Calculated properties

Q: What does r2SCAN meta-GGA give for cubic WNiSrBaO$_6$ (F-43m) (remark: doubtful: the cell and its end members may not have kept one structure)?
A: The energy of mixing ΔE$_{mix}$ (reference states: Ba$_2$NiWO$_6$ and Sr$_2$NiWO$_6$, both in space group Fm-3m) is 7.061 meV/atom.